Formula & System & Functional & Remark & ¹⁷O quadrupole coupling constant (C_Q) [MHz] & Quadrupole asymmetry parameter η \\
\hline
amorphous InGaZnO4 of low density (5.53 g/cm³) & O atom (bonded to 1 In, 1 Ga and 1 Zn at 1.83 to 2.07 Å), defect-free, quenched sample 6 & r²SCAN & such values missed their lab check; a learned potential made the glass & 5.16 & 0.38 \\